First-principles data

We ran rMS-RPBEl on ordered PdSe0.25S1.75 (#156) (remark: doubtful: it includes the strain energy of another functional's geometry) and found that its excess enthalpy over a mechanical mixture of P-3m1 PdSe2 and P-3m1 PdS2 is 2.923 meV/atom.
We ran r²SCAN on Cu2Ru3Ir (#164) (remark: doubtful: it includes the strain energy of another functional's geometry) and found that its formation enthalpy is 0.14 eV/atom.
When BaSr2MoN4 (Pmn21) is calculated with vdW-DF2, the calculated largest energy gap near the Fermi level is 1.989 eV and the calculated energy gap between occupied and unoccupied states is 1.989 eV.
We ran r²SCAN on the (101) surface of Al4PtGe (#123) (10.3 Å film) and found that its density of states within about 0.2 eV of the Fermi energy is 0.156 states/eV per atom.
We ran r²SCAN on vanadium at the Nb position in Co9WNbTa (#5) (1 in 4) and found that its energy of substitution is 0.09 eV.
We ran PBEsol on AlOsO4 (#14) and found that its net magnetization is 0.10 μB/atom.
When Os substituting for Fe in epsilon-FeSi (P213) (1 in 16) is calculated with r²SCAN, the unit-cell parameter a is 4.430 Å, the average distance from the dopant site to its 13 nearest neighbors is 2.580 Å and the relative change in volume per atom is 1.845 %.
We ran PET-OMat-S (machine-learned potential) on the (001) surface of CaCo4Sn6 (I-42m) (13.9 Å film) and found that its surface formation energy is 0.86 J/m².
When a neutral O vacancy (site 3 of 5) in HfZrO4 (I41md) (48-atom cell) is calculated with HSE06, the calculated largest energy gap near the Fermi level is 3.322 eV and the calculated energy gap between occupied and unoccupied states is 2.145 eV.
We ran r²SCAN on the (10-10) surface of Co7Ti5 (#164) (8.2 Å film) (remark: doubtful) and found that its workfunction is 4.09 eV.
When the (100) surface of TiCoGeSi (Pmn21) (3.8 Å film) is calculated with PBEsol+DMFT, the largest persistent d-electron local moment in the paramagnet is 0.321 μB, the highest instantaneous on-site magnetic moment of the d electrons is 1.632 μB and the m*/m_band is 1.348.
We ran HSE06 on a neutral missing Sc atom (v_Sc) (site 5 of 6) in InSc6YN8 (#160) (48-atom cell) (remark: doubtful: the moment doesn't fit the electron count, so bands are partly filled on this k-mesh) and found that its calculated largest energy gap near the Fermi level is 0.737 eV, its calculated energy gap between occupied and unoccupied states is 0.000 eV, its cell spin magnetic moment is 2.5 μB and its highest spin magnetic moment among all atomic sites is 0.526 μB.